Calculated properties

Q: What does r²SCAN+rVV10 give for amorphous germanium-arsenic-selenium (32 at.% Ge, 29 at.% As and 39 at.% Se) (remark: a learned potential made the glass)?
A: The harmonic specific heat at 500 K is 0.322 kJ/(kg K) and the harmonic specific heat at 600 K is 0.324 kJ/(kg K).